## Sc$_6$InAlN$_8$ in #8
DFT (r2SCAN) results
lattice constant a: 13.79 Å
lattice constant b: 3.165 Å
lattice constant c: 10.44 Å

## GeTiSe$_3$ in #148, nanosheet, 2L
DFT (r2SCAN) results
largest spin moment on one atom: 0.000 μB